| crystal | space group | case | theory | result |
|---|---|---|---|---|
| Cu2CdSnTe3Se | Cm | - | HSE06 with spin–orbit coupling | undoped Seebeck coefficient (300 K) -333 μV/K; undoped Seebeck coefficient (600 K) -208 μV/K; undoped Seebeck coefficient (900 K) -144 μV/K |
| PrRbTe4 | P4/nbm, #125 | - | r2SCAN and r2SCAN+rVV10 | electronic permittivity 8.45; ionic permittivity 2.79; refractive index 2.91; birefringence 1.087; reflectance below the gap 0.238; electronic polarisability 37.4 Å³ per formula unit |
| InNi2SbO6 | R3, #146 | - | r2SCAN+U | rms displacement along one axis at 0 K (Ni) 0.038 Å; rms displacement along one axis at 0 K (In) 0.032 Å; rms displacement along one axis at 0 K (Sb) 0.028 Å; rms displacement along one axis at 0 K (O) 0.052 Å |
| Mg3Fe2O7 | Cmc21 | at 600 K | r2SCAN+U | frequency below which heat is carried in 100 nm grains (50%) 87 cm-1; frequency below which heat is carried in 100 nm grains (90%) 390 cm-1 |